DFT results

hybrid DFT (HSE06) run on PdF3 (space group P321) finished: N(E) within ~0.4 eV of E_F = 0.258 states/eV per atom
HSE06+D3(BJ) run on SiSTe (space group P-1), Al replacing Si, substitution level 1/12 finished: calculated maximum bandgap in the neighbourhood of the Fermi energy = 1.515 eV, largest local magnetic moment (spin contribution) = 0.249 Bohr magnetons
DFT (r2SCAN) run on Ag3GaAl2 (space group Pmmn) finished: a-axis length = 4.728 Å, lattice constant b = 8.770 Å, cell parameter along the c axis = 4.777 Å
PET-OMat-S (machine-learned potential) run on Ti6Rh7Al16 (space group Fm-3m) finished: heat of formation = -0.74 eV atom⁻¹